DFT results

epitaxial SrTiO3 on Ge(001), with 0 added O atoms was studied in r2SCAN with dielectric-dependent hybrid r2SCAN band edges (remark: this method failed its lab check), where its hole injection barrier equals 2.75 eV.
NiAl(110) on Mo2C(111) (ζ-Fe2N structure) was studied in r2SCAN+rVV10, where its work of separation W_sep equals 2.85 J m⁻², its effective work of adhesion min(W_sep, 2γ_metal) equals 2.85 J m⁻², its wetting angle equals 65 deg and its interfacial distance equals 1.80 Å.